DFT results

* monoclinic hafnium(IV) oxide (space group P21/c, no. 14), Ni incorporated on the Hf sublattice, net spin 1 μB at charge -1 and 2 μB at charge -2: HSE06 (remark: the spin is unsure) (-1/-2) CTL above the VBM 1.46 eV, (-1/-2) CTL below the CBM 4.26 eV